Calculated properties

HSE06-D3(BJ)//r2SCAN+rVV10 gives the etch step (*N)SiF3 + HF(g) + HF(g) → *NH + HF(g) + SiF4(g) (HF breaking the last Si-N back bond, with a second HF as the proton's relay; once the site has reacted with 2 HF) on amorphous Si3N4 with 4.3 NH2 and 4.3 NH per nm² (at a site where one Si atom starts bonded to F at 1.58, F at 1.58, F at 1.58, N at 1.67 Å, 1.16 nm² cell) (remark: not checked against measurements; a proton is already shared or passed in the adsorbed state; one patch of a glass that a learned potential made; one site of one small amorphous model; the surface is metastable, as it has a lower form) a coadsorption energy of the two molecules before reaction (negative = bound) of -1.62 eV.

r2SCAN+rVV10 predicts that a loss peak (mostly the O-H stretch of OH bonded to Si) in the infrared difference spectrum (after less before, reacting groups only, field normal to the surface, 20 cm-1 line width) of the step Mg-O-H* + HfCl4 → Mg-O-HfCl3* + HCl (earlier: MgCp2 binds at O-H and loses Cp as CpH, then H2O replaces the grafted group's Cp with OH, releasing CpH) on α-cristobalite SiO₂(101) with a single-silanol density of 4.9 nm⁻² (1.6 nm² cell) (remark: not checked against measurements; other bonds also changed, which the equation doesn't show; the product may have lower forms) has a magnitude of the negative IR difference peak per cell, as the intensity of one line of equal height of 2.6 km/mol.

LDA on r2SCAN+rVV10 geometries predicts that an isolated slab with 6 metal-atom layers built from bulk P21/c Hf₀.₅Zr₀.₅O₂ in the (111) orientation (Hf and Zr in alternate planes, bare, doped with 1 Sr for Hf and 1 O vacancy per 49 Å² cell, dopants in the outermost cation layer) (remark: the same calculation in r2SCAN+rVV10 missed its lab check) has an energy of segregation from the centre of the film (negative if favourable) of -2.064 eV per Sr.

r2SCAN predicts that P on the In site neighboring P on the In site in InP (charge 0, C1 symmetry, local vibrational mode: the 14th highest of 15 found about its light atoms, in a phonon gap) (remark: its lab check passed, but had no case like this; further local modes may be missing) has a wave number within the harmonic approximation of 189 1/cm.

r2SCAN predicts that NbN [Fm3̄m] (in shear on (001) along [100], other stresses relaxed) (remark: in r2SCAN the structure is unstable, or nearly so, even before it's strained) has a true (Cauchy) shear stress when sheared by 1.4% of 0.93 GPa, a true (Cauchy) shear stress when sheared by 3.5% of 2.63 GPa, a true (Cauchy) shear stress when sheared by 7% of 5.28 GPa, a true (Cauchy) shear stress when sheared by 8.8% of 6.20 GPa, a true (Cauchy) shear stress when sheared by 10.5% of 6.92 GPa and a true (Cauchy) shear stress when sheared by 11% of 6.96 GPa.

harmonic transition-state theory on r2SCAN+rVV10//rev-vdW-DF2 gives the reaction Ru(Me-amd)2(CO)2* → Ru(CH3NC(CH3)NCH2)(Me-amd)(CO)2* + H* on Ru(10-15) precovered with 5.9 Si per nm² (1.69 nm² cell, Me-amd: N,N'-dimethylacetamidinate) (remark: the same calculation in rev-vdW-DF2 missed its lab check on clean surfaces' barriers; may be too fast, as any rise to the separated fragments isn't counted) a log10 of the reactive sticking coefficient at 300 °C of 0.0.

rev-vdW-DF2 gives Ir(C2H4)2Cp adsorbed on Ir(100) (remark: this method missed its lab check) a formation energy (against Ir(C2H4)2Cp(g)) of -1.60 eV and a ΔE_f (vs. Ir(s), CH₄(g), H₂(g)) of 9.19 eV.

r2SCAN ΔSCF gives S on O's site next to interstitial Li in β-Ga2O3 [C2/m] (charge +1, on the O site with 3 Ga at 1.84 to 1.94 Å, atom: Ga with 3 O at 1.82 to 1.85 Å and 1 S at 2.17 Å, 2.2 Å from the defect) (remark: such values missed their lab check, which had only other elements) a Ga 2p core-level shift relative to the same site in the perfect crystal of 0.37 eV, a Ga 2p core-level binding energy shift relative to the average over Ga sites in the perfect crystal of 0.42 eV, an initial-state Ga 2p binding-energy shift with respect to the corresponding site in the pristine crystal of 0.65 eV and a ΔE_B(Ga 2p) due to final-state effects (vs. the same site in the pristine host) of -0.28 eV.

LDA gives ML SnS (SnS structure) (at +4% strain along the armchair axis with the other axis held, in a form that is relaxed from a start with the two planes slid opposite ways, and the metals close together between the chalcogens, on the polar form's lattice) (remark: not checked against measurements) an energy relative to the polar phase of 372.32 meV per 4-atom cell.

rev-vdW-DF2 gives an ordered monolayer of the phosphonic acid C12H27O3P (R-PO(OH)2 → RPO3H* + ½ H2, R = dodecyl) on bare Ni(111) (3.21 molecules per nm², 1 per cell) (remark: this kind of calculation missed its lab check; such changes were mostly too negative) a work function shift relative to the uncoated surface of -0.96 eV.

HSE06 + one-dimensional multiphonon theory predicts that N on O's site next to N on O's site in monoclinic HfO2 [P21/c] (on the O site with 3 Hf neighbours at a mean 2.08 Å and the O site with 3 Hf neighbours at a mean 2.08 Å, net spin 1 μB at charge +1 and 0 μB at charge 0) (remark: it has rearranged away from the named sites; one charge is never the lowest (negative U); the host also self-traps holes; from an extrapolated curve; depends on where the coupling is taken; such values missed their lab check badly, and real capture can be far faster) has a direct NMP hole capture cross section, 300 K, charge state 0 of 3.8e-19 cm², a direct NMP hole capture cross section, 150 K, charge state 0 of 4.3e-20 cm², a direct NMP hole capture cross section, 450 K, charge state 0 of 2.2e-18 cm², a hole capture coefficient C_p at 300 K by direct multiphonon capture, initial charge state 0 of 2.5e-12 cm³/s and an E_a of the hole-capture cross-section σ_p(T) around 300 K (initial charge state q = 0) of 0.11 eV.

r2SCAN predicts that an O atom (bonded to 1 In, 1 Ga and 2 Zn; 3.71 Å from the defect) at interstitial H (charge -1; as a hydroxyl; nearest metals Ga at 2.4 Å, Ga at 2.5 Å, In at 2.6 Å, In at 2.7 Å and Zn at 3.2 Å) in amorphous oxide with a metal composition of In:Ga:Zn = 3:1:2 (remark: not checked against measurements; a learned potential made the glass; it may ionize in a larger cell; metals trap two of the electrons, and in HSE06 such forms are almost never as stable as charge +1; without the cell's charged background, about 0.2 eV higher per unit of positive charge; with the core hole its sign may differ) has an initial-state O 1s core-level shift (CLS) from the mean O binding energy in the defect-free film of 0.70 eV and an initial-state O 1s core-level binding energy shift relative to the same atom in the defect-free structure of -0.04 eV.

r2SCAN predicts that rhodium interstitial in amorphous SrTiO₃ (charge +1, mean over cells) (remark: a learned potential made the glass) has a q_Bader(Rh) at the migration saddle of 0.50 e, a net spin moment at the transition state of migration of 0.0 μB, a shortest interatomic distance to Rh at the migration transition state of 1.98 Å and a deformation energy of the glass at the diffusion transition state of 1.85 eV.

DD-RSH-CAM gives Cr on the Zn site in ZnInGaO₄ [R3m] (remark: less sure for a partly filled d or f shell; a charge may not be stable; the carriers may be the host's own; the host's gap may be too wide; this method missed its lab check) a (4+/3+) charge transition level above the VBM of 0.10 eV.

PBEsol ΔSCF on r2SCAN+rVV10 geometries gives a C atom (bonded to H and 2 C; one of 5 alike) of intact adsorbed SiPh(OMe)3 on pristine copper (111) substrate (coverage 0.67 per nm²) (remark: not checked against measurements) a core-level C 1s binding-energy shift (relative to C bonded to H and 2 C in gaseous SiPh(OMe)3, a mean over 5 such atoms, after adding the adsorbate-free surface's work function) of -0.96 eV.

r2SCAN ΔSCF on r2SCAN+rVV10 geometries predicts that a surface O atom (bonded to 2 H and Zn; donating an H bond to O; 0.6 Å above the adsorbate-free surface's top heavy atom) beside intact adsorbed acetylacetone (enol) on hydroxyl-terminated wurtzite ZnO(0001) with bridging OH at a surface density of 5.6 nm⁻² (coverage 0.92 per nm²) (remark: the slab has an unscreened polarization field; the slab's own field lowers the top's lines by roughly 0.2 eV against the substrate's; at best metastable, as a reacted form is lower; a bond of the surface opens) has an O 1s core ionization energy (relative to the vacuum level of the surface with no adsorbate, calibrated using one experimental peak) of 536.45 eV, an O 1s BE shift from the substrate signal of 3.17 eV and an initial-state contribution to the O 1s core-level shift relative to the substrate peak of 1.41 eV.

RPBE at r2SCAN's lattice gives As on the Ga site neighboring O on the As site in GaAs (charge +1, C3v symmetry, local vibrational mode: the only one, 2-fold degenerate) a harmonic mode frequency ω (64-site supercell, Brillouin zone sampled at one point) of 406 1/cm.

binary-encounter-Bethe (BEB) theory on G0W0 levels//ωB97X-D3(BJ) gives gaseous CN (name: cyano radical) (remark: this method missed its lab check) a peak total electron-impact ionisation cross-section of 3.18 Å².

RPBE + defect scattering theory gives an O interstitial neighboring a vacancy on the Hf sublattice in HfSi₂ [Cmcm] (remark: not checked against measurements; another form may be the real one; another form has nearly the same energy) an orientationally averaged specific residual resistivity (dilute limit) of 71.4 μΩ cm per at.%.

ωB97M-V//PBE0-D3(BJ) predicts that the gas-phase reaction Ti(NiPr2)(OMe)3 → Ti(OMe)3 + NiPr2 (remark: not checked against measurements; unsure, as CCSD(T) disagrees) has a Gibbs free energy change of the reaction at 700 K and 1 bar of 128 kJ mol⁻¹.

rev-vdW-DF2 predicts that an antiparallel bilayer of CdI2-type ZnBr2 on SnSe2 in AbC CbA stacking (sites lettered from the bottom, anions in capitals, strained to a common lattice) (remark: not checked against measurements) has a change in electrostatic potential from the bottom vacuum to the top vacuum of 60.0 mV.

DD-PBE0 on HSE06 geometries gives Hf on the Zr site neighboring Mg on the Zr site in monoclinic ZrO₂ (charge -1, spin 1/2, about C1 symmetry, nucleus: Mg with 6 O at 2.02 to 2.24 Å, part of the defect, 2.18 Å from the atom with the most spin) (remark: this charge is never the stable one) an e²qQ/h for ²⁵Mg of 4.90 MHz and a Voronoi spin population of the atom of -0.004 electrons.

PBEsol gives Ni diffusion along the Σ11 (113)[1-10] symmetric tilt grain boundary in fcc Rh (remark: the same calculation in r2SCAN missed its lab check) an energy of substitutional Ni above the most favourable Ni configuration there of 0.00 eV, an energy of the Ni_Rh–V_Rh pair relative to the most stable Ni state there of 1.74 eV and a relative stability of the Ni interstitial/interstitialcy (energy above the lowest-energy Ni state there) of 2.50 eV.

r2SCAN+rVV10 gives lone hafnium adatom on suspended monolayer 1H-WSe₂ with one W vacancy and its entire first Se coordination shell of six atoms also vacant (where it lands) (remark: this method missed its lab check) a d_⊥ from the sheet mid-plane of 0.63 Å.

r2SCAN on r2SCAN+rVV10 geometries gives a surface Al atom (bonded to 5 O; 1.4 Å below the adsorbate-free surface's top heavy atom) beside intact adsorbed WOCl4 on α-Al₂O₃ (0001) (hydroxylated, bridging OH: 15.3 nm⁻²) (coverage 0.73 per nm²) (remark: a bond of the surface opens) an initial-state Bader charge of Al (no core hole) of 2.50 e and an Al Bader charge (core-hole state, incl. hole charge) of 2.96 e.

r2SCAN+rVV10 predicts that a C atom (in C9H17N2Zr; bonded to 3 H and N; one of 4 alike) of the adsorbed product of the step O-H* + ZrCp(NMe2)3 → O-Zr(C5H5)(NMe2)2* + HNMe2 on OH- and H-passivated Ge(100)-2×1 (one of each per dimer, OH lining one side of the row and H the other) (coverage 0.78 per nm²) (remark: the product may have lower forms) has a bond length d(C-H) of 1.10 Å, a bond length d(C-N) of 1.45 Å and a height z (z = 0 at the top heavy atom of the adsorbate-free surface) of 0.9 Å.

CCSD(T) with measured sublimation enthalpies predicts that the reaction WOCl4(g) → W(s) + 2 Cl2(g) + 1/2 O2(g) has a reaction enthalpy at 298 K of 7.03 eV.

HISS gives Mg on the Si site neighboring a C self-interstitial in 4H-SiC [P6₃mc] (on the quasi-cubic site of Si, net spin 1 μB at charge +1 and 0 μB at charge 0, in a metastable form at charge +1) (remark: such values missed their lab check) a full width at half maximum of the emission band at 0 K for electron capture at charge +1 of 0.45 eV.

rev-vdW-DF2 predicts that an ordered monolayer of the phosphonic acid C12H27O3P (R-PO(OH)2 → RPO3H* + ½ H2, R = dodecyl) on bare (100)-oriented ZrN surface (3.18 molecules per nm², 1 per cell) (remark: this kind of calculation missed its lab check; such tilts were far too large) has a chain tilt with respect to the substrate normal of 54 degrees.

PBE0-D3(BJ)/SMD//B3LYP-D4 gives cleavage of the B–N bond between B(NH₂)₂ and NHB(NH₂)₂ by OH⁻ (aq), cluster model of BN (3 further explicit waters, etchant at 1 mol/L, associative path) (remark: this method missed its lab check) a ΔG of the reactant complex vs. separated reactants (25 °C) of 28.3 kJ mol⁻¹, a Gibbs free energy of the first transition state (B-O bond formation) relative to the separated reactants at 25 °C of 99.0 kJ mol⁻¹, a free energy of intermediate 1 (adduct) at 25 °C with respect to the separated reactants of 54.9 kJ mol⁻¹, a relative free energy of the second transition structure (H transfer) at 25 °C, with the sum of the isolated reactants set to zero of 69.4 kJ mol⁻¹, a free energy of intermediate 2 (an adduct) with respect to the isolated reactants at 25 °C of 66.4 kJ mol⁻¹ and a G(TS3, B-N breaking) − ΣG(isolated reactants) at 25 °C of 75.3 kJ mol⁻¹.

r2SCAN gives an O atom (bonded to 2 Ga and 1 Zn; 1.98 Å from the defect) at an O vacancy (charge +2; the missing O was bonded to 2 Ga and 1 Zn; nearest metals Ga at 1.8 Å, Zn at 2.5 Å, Ga at 2.6 Å, Ga at 2.7 Å and Ga at 3.4 Å) in amorphous Ga-Zn oxide (Ga:Zn = 1:1) (remark: such values missed their lab check; a learned potential made the glass; includes a lasting rearrangement of the glass) a ¹⁷O QCC (C_Q) of 5.74 MHz and a quadrupole asymmetry parameter η of 0.32.

rev-vdW-DF2 gives the splitting of surface-bound CH₃OH into surface-bound CH₃O and one H adatom on Mo(321) with C6H5C2H5 preadsorbed at an areal density of 1.2 nm⁻² (1.67 nm² cell, PhEt: ethylbenzene) (remark: this method missed its lab check on clean surfaces' barriers) an activation energy from the adsorbed reactant of 0.25 eV and a reverse barrier height, E_b,rev, from products at infinite separation on the surface of 2.10 eV.